| crystal | symmetry | system | functional | remark | result |
|---|---|---|---|---|---|
| Sc2Pd2Sn | R-3m | neutral Sc-on-Pd antisite, 35-atom cell | r²SCAN+D3(BJ)-ATM | - | N(E) within ~0.4 eV of EF 0.454 states/eV per atom |
| Y8Zn2In | C2/m | (010) surface, 7.7 Å film | LDA | - | N(E) within ~0.2 eV of EF 1.347 states/eV per atom |
| Mg2BN2Br(010) surface | #15 | 9.9 Å slab | r²SCAN | - | calculated smallest direct gap 2.837 eV |
| Sc5CCl8 | C2/m | S substituting for Cl (site 2 of 4), 1 in 16 | LDA | - | N(E) within ~0.4 eV of EF 0.365 states/eV per atom |
| La2Ni2Sn | P4/mbm | - | r²SCAN-L | doubtful: it includes the strain energy of another functional's geometry | enthalpy of formation -0.54 eV/atom |
| gallium sesquiselenide | #109 | neutral Se_Ga, cell size N_atoms = 40 | LDA | - | net spin magnetization integrated over the cell 1 μB; maximum local spin moment 0.269 μB |
| silver(I) selenate(001) surface | #70 | 9.4 Å slab | GGA-PBEsol | - | calculated Eg 0.60 eV |
| Sc2HfCu | - | (110) film, about 9 Å thick (on the ordered crystal's own axes), with Ag for the outermost Cu | r²SCAN | - | N(E) within ~0.2 eV of EF 1.127 states/eV per atom |
| Zr3S2Te2Se2 | #1 | - | rev-vdW-DF2 | - | atomic volume 26.5 Å³ per atom |
| La4PdZn(101) surface | #124 | 4.7 Å slab | HSE06 | - | calculated Eg 0.00 eV |
| La8Bi3Te4Se | #166 | S_Te (site 2 of 2), 1 of 8 replaced | r²SCAN | - | lattice constant a 9.177 Å; lattice parameter c 22.37 Å; doped-site bond distance d_avg, averaged over the 6 nearest neighbours 3.053 Å; change in average atomic volume -1.720 % |
| CdBr2 | - | sheet | HSE12s | - | E_vac − E_VBM 8.29 eV |
| BaSrAl4S8 | #21 | - | rSCAN | doubtful: it includes the strain energy of another functional's geometry | enthalpy of formation -1.74 eV/atom |
| potassium nitrite(010) surface | #14 | 9.5 Å slab | HSE06 | - | CBM depth below vacuum 1.95 eV |
| ScRh6As4 | P-6m2 | Si substituting for As (9-fold site), 1 in 12 | r²SCAN | - | substitution energy E_sub -1.16 eV |
| Ga4Al2N3P3 | #146 | neutral v_Ga (next to 3 N and 1 P), cell size N_atoms = 24 | TASK | doubtful | calculated widest band gap in the vicinity of the Fermi level 0.798 eV |
| La2SeSTe4 | #38 | freestanding sheet, 2-layer | r²SCAN+D3(BJ) | doubtful | energy of cleavage 0.60 J m⁻² |
| Ta2WGe6(001) surface | #21 | 13.4 Å slab | HSE06 | - | N(E) within ~0.2 eV of EF 0.419 states/eV per atom |
| ZrCuGa(010) surface | #62 | 4.1 Å slab | GGA-PBEsol | - | specific surface energy 1.84 J m⁻² |
| WAlO4(010) surface | #14 | 9.0 Å slab | TM | doubtful: it includes the strain energy of another functional's geometry | specific surface energy 1.26 J m⁻² |
| Sr2RuH6(110) surface | #225 | 5.3 Å slab | LDA | - | E_vac − E_VBM 3.80 eV |
| CaYSn2 | #123 | - | PET-MAD-S 1.6 (machine-learned potential) | - | elastic stiffness constant C44 24.69 GPa; polycrystalline Poisson's ratio ν (Hill average) 0.293 |
| 3R beta-CuCNS | - | Cd_Cu, doped with 6.25% cadmium | r²SCAN | - | lattice constant a 3.852 Å; lattice parameter c 16.39 Å; mean separation between the doped site and its nearest neighbour (NN) 2.305 Å; change in average atomic volume 3.492 % |
| Ca5RhPd4 | P4/mmm | (110) surface, 9.9 Å film | r²SCAN | - | vacuum work function 3.06 eV |